DFT results

Zr$_{2}$RuZn (space group P4/mmm) by HSE06 -> atomic volume 18 Å3/atom
ordered Sn$_{0.25}$Si$_{0.25}$Ge$_{0.5}$ (space group P3m1), at 1.5 GPa by HSE12s -> density of states within about 0.2 eV of the Fermi energy 0.015 states/eV per atom